Simulation summary

With HSE06, we obtain for a Ga vacancy near the interface of Al2O3 on GaN(0001) (6.1 Å into GaN from interface 1, Ga-polarity (0001) face of GaN touching Al2O3, 4 bonds to N) (remark: one site in one model; the defect moves or rebonds away from this site; not converged with the cell's size; this method missed its lab check) a Franck–Condon (vertical) charge transition level, +4 → +3, above the GaN valence band edge of 1.36 eV, a relaxation energy after the vertical transition from charge +4 to +3 of 1.09 eV, a Franck–Condon (vertical) charge transition level, +3 → +4, above the GaN valence band edge of -0.74 eV, a relaxation energy after the vertical transition from charge +3 to +4 of 1.01 eV and a mass-weighted displacement ΔQ between charge states +4 and +3 of 2.0 amu^½ Å.